Computed values

Ba2S3 in C2/m / derived from diffusion Monte Carlo on cohesion (with LDA's fixed nodes) and from the RPA on formation and cohesion (on r²SCAN's orbitals) / RPA underbinding in the cohesive energy 0.17 eV atom⁻¹
YSb3S6 in P21/m / r²SCAN / D_calc 4.24 g cm⁻³ / energy above the lowest-energy combination of other phases 4 meV atom⁻¹ / E_coh 3.77 eV atom⁻¹